Simulation summary

Calculations on trigonal TiWC (P3m1) with DFT-PBEsol (remark: without LO-TO splitting) yield a highest optical phonon frequency at Γ of 689 1/cm.

With DFT-PBEsol, we obtain for monoclinic Ga₃Al₂AsSb₄ (Cm) (under biaxial strain of -3% in the (001) plane) an E(ε) − E(0) of 16.56 meV atom⁻¹ and an average in-plane stress (tensile positive) of -3.249 GPa.

Calculations on a 2D sheet of SnSb₂Te₄ (in-plane strain: +1.6%, biaxial) with hybrid DFT (HSE06) yield a calculated min. direct gap of 1.030 eV.

With DFT-PBEsol, we obtain for hexagonal Zn₅Ga (P6̄m2) ([11̄00] axis strained uniaxially by -1.5%) (remark: doubtful: the k-mesh, or the interpolation on it, may be too coarse) an electronic density of states near the Fermi level (within about 0.2 eV) of 0.262 states/eV per atom.

Calculations on orthorhombic InAlPAs (Pmm2) (under biaxial strain of +1.5% in the (001) plane) with DFT-PBEsol yield a calculated min. direct gap of 0.793 eV.

Calculations on orthorhombic Li₂WCr₃O₈ (Cmc2₁) with DFT (r2SCAN) yield a net spin moment of 0.14 Bohr magnetons per atom.

Calculations on tetragonal CsNdTi₂O₆ (P4/mmm) with DFT-PBE yield a length of lattice vector a of 4.007 Å, a lattice constant c of 7.890 Å, a density of 6.147 g/cm³ and a mean NN distance of 2.138 Å.

With DFT-PBE, we obtain for HgMg3S4 (P3m1) (remark: doubtful) a low-frequency dielectric constant of 9.4.

With DFT-PBEsol, we obtain for tetragonal RuRhAl (I4mm) an electronic density of states near the Fermi level (within about 0.2 eV) of 1.387 states/eV per atom and a mean Fermi velocity ⟨vF⟩ of 2.500 10⁵ m/s.

Calculations on TiO₂-II (under biaxial strain of +0.75% in the (100) plane) with DFT-PBE yield a maximum first-shell bond length around oxygen of 2.133 Å and an εzz (z normal to the (100) plane) of -0.748 %.

With MACE-MPA-0 (machine-learned potential), we obtain for tetragonal HfZrO₄ (I4₁/a) a V/N of 11.5 Å3/atom.

With PBE+D3(BJ), we obtain for tetragonal CuSnO₂ (P4mm) a V/N of 15.1 Å3/atom.